Compound; System; Theory; Remark; Length of the new F-Sn bond in the product [Å]; Length of the new P-O bond in the product [Å]
adsorbate-free rutile-type SnO2(110); ligand transfer O* + PF5 → O-PF4* + F*, which hands F to a top Sn atom (originally bonded to 5 O), surface area of 1.29 nm² per cell; r2SCAN+rVV10; sensitive to the slab's thickness; 1.93; 1.67